{"compound": "AgInTeSe", "space_group": "Cc", "system": "(11-1) surface, ending in Se over In, from the bulk band edges", "method": "HSE", "electron affinity [eV]": 4.81}
{"compound": "lithium tin fluoride (Li2SnF6)", "space_group": "#136", "system": "(101) surface, top layer F, then Li", "method": "r²SCAN", "isotropic surface stress f (tensile positive) [N/m]": -0.2}
{"compound": "1T-PtS2", "system": "N substituting for S", "method": "r²SCAN+rVV10 with HSE06 band edges", "zero-phonon line energy E_ZPL for capture of a hole by the defect with charge -1 [eV]": 0.81, "lattice relaxation energy for hole capture by the -1 charge state [eV]": 0.22, "mean phonon energy ħω for hole capture at q = -1 [meV]": 47, "lower bound on the HR factor for hole capture at charge -1": 4.8, "ΔE_b (classical, nonradiative hole capture, q = -1) [eV]": 0.38, "PL band maximum ħω_max for radiative capture of a VBM hole in charge state -1 [eV]": 0.59}
{"compound": "PbP7", "space_group": "P21/c", "system": "(100) surface, ending in P over P and Pb, from the bulk band edges", "method": "HSE", "ionization potential (IP) [eV]": 5.60}
{"compound": "Ti4ON3(100) surface", "space_group": "#221", "system": "top layer Ti2N2, then Ti2ON", "method": "r²SCAN", "work function [eV]": 2.69}
{"compound": "calcium molybdenum oxide (Ca2MoO4)", "space_group": "#61", "system": "(001) surface, top layer O, then Ca", "method": "r²SCAN+U", "surface energy γ [J/m²]": 0.93}
{"compound": "GdOF(0001) surface", "space_group": "#166", "system": "top layer F, then Gd", "method": "r²SCAN", "surface energy γ [J/m²]": 0.49}
{"compound": "alpha-ZrI2", "system": "F substituting for I, site 2e at 0.1 0.25 0.11, in the growth that favours it most", "method": "r²SCAN+rVV10 with HSE06 band edges", "defect formation energy of the 0 charge state for E_F at the valence band edge [eV]": 0.88}
{"compound": "wurtzite ZnSe", "space_group": "#186", "system": "Zn-on-Se antisite defect", "method": "HSE", "(2+/1+) CTL above the VBM [eV]": 1.47, "(2+/1+) CTL below the CBM [eV]": 0.99, "(1+/0) CTL above the VBM [eV]": 1.61, "(1+/0) CTL below the CBM [eV]": 0.85, "(0/1-) CTL above the VBM [eV]": 2.17, "(0/1-) CTL below the CBM [eV]": 0.28}
{"compound": "CaAg2O4", "space_group": "I41/a", "system": "Ag on Ca's site, in equilibrium with the phases into which the crystal would decompose", "method": "r²SCAN with HSE06 band edges", "energy of defect formation with the Fermi level at the gap centre [eV]": 1.54}
{"compound": "Ti3P", "space_group": "P42/n", "system": "(001) surface, ending in Ti over Ti and TiP", "method": "r²SCAN", "surface energy γ [J/m²]": 2.27}
{"compound": "TbPt2Sn intermetallic", "space_group": "#194", "system": "(10-10) surface, top layer 2 Sn, then TbPt2", "method": "r²SCAN", "work function [eV]": 4.41}
{"compound": "bismuth ruthenium selenide (BiRuSe)", "space_group": "#14", "system": "I substituting for Se", "method": "HSE", "remark": "further charges may be stable", "(1+/0) CTL above the VBM [eV]": 0.94, "(1+/0) CTL below the CBM [eV]": 0.00}
{"compound": "chalcopyrite GaAgS2", "system": "N substituting for S", "method": "HSE", "zero-phonon energy for electron capture at a centre of charge 0 [eV]": 1.66, "relaxation energy for electron capture in charge state 0 [eV]": 0.31, "average phonon energy ⟨ħω⟩ for electron trapping at a defect of charge 0 [meV]": 37, "lower bound on the Huang–Rhys factor S for electron capture in charge state 0": 8.3, "classical electron capture barrier for charge state 0 [eV]": 1.49, "peak photon energy emitted if electron capture by the 0 charge state is radiative [eV]": 1.36}
{"compound": "yttrium platinum sulfide (Y4PtS2)", "space_group": "#63", "system": "(011) surface, top layer Y (out of YS), then S (out of YS) and Y", "method": "r²SCAN", "work function [eV]": 2.73}
{"compound": "tetragonal V2MnO4(110) surface", "space_group": "#88", "system": "top layer half a layer of Mn, then 2 O", "method": "r²SCAN+U", "calculated E_g(surface) [eV]": 1.05}
{"compound": "strontium zirconium titanium oxide (Sr4ZrTi3O12)", "space_group": "#123", "system": "(001) surface, top layer ZrO2, then SrO, from the bulk band edges", "method": "r²SCAN", "ionization potential (IP) [eV]": 5.00}
{"compound": "FeCaO2Cl(20-1) surface", "space_group": "#12", "system": "top layer OCl, then Fe", "method": "r²SCAN+U", "m_loc of the uppermost Fe sites [μ_B]": 3.76}
{"compound": "nickel tantalum sulfide (Ni2Ta9S6)", "space_group": "#189", "system": "(11-20) surface, top layer half a layer of S, then Ta (out of Ta2S), S, half a layer of S and 2 Ta and, on the other side, top layer half a layer of S, then TaS (out of Ta2S), 2 Ta, half a layer of S and Ta", "method": "r²SCAN", "average surface formation energy [J/m²]": 1.44, "half the trace of the mean surface stress tensor (tensile positive) [N/m]": -0.9}
{"compound": "C6H6N4Ni", "space_group": "#60", "method": "r²SCAN+rVV10", "E_exf [meV/Å²]": 15.4, "exfoliation energy E_exf [meV/atom]": 29, "monolayer ionization energy [eV]": 4.73, "electron affinity of an isolated layer [eV]": 2.50, "layer thickness between outermost atomic planes [angstrom]": 4.87}
{"compound": "francium zirconium tungsten oxide (Fr2ZrW3O12)", "space_group": "#5", "system": "Nb substituting for W, site 2b at 0 0.48 0.5", "method": "r²SCAN with HSE06 band edges", "(3+/2+) CTL above the VBM [eV]": 0.80, "(3+/2+) CTL below the CBM [eV]": 3.58}
{"compound": "Sb2Se3", "space_group": "R-3c", "system": "(0001) surface, ending in Sb over 3 Se, from the bulk band edges", "method": "HSE", "electron affinity [eV]": 4.34, "experiment": "Sb2Se3 (Pnma): electron affinity = 4.15 eV"}
{"compound": "B1 CaO", "system": "Ce substituting for Ca", "method": "r²SCAN with HSE06 band edges", "remark": "further charges may be stable", "zero-phonon line energy E_ZPL for capture of a hole by the defect with charge +1 [eV]": 2.78, "lattice relaxation energy for hole capture by the +1 charge state [eV]": 0.89, "mean phonon energy ħω for hole capture at q = +1 [meV]": 63, "lower bound on the HR factor for hole capture at charge +1": 14.0, "ΔE_b (classical, nonradiative hole capture, q = +1) [eV]": 1.01, "PL band maximum ħω_max for radiative capture of a VBM hole in charge state +1 [eV]": 1.89}
{"compound": "Sm9Ga4", "space_group": "I4/m", "system": "(110) surface, ending in Ga over Sm and Sm", "method": "r²SCAN", "work function [eV]": 3.10}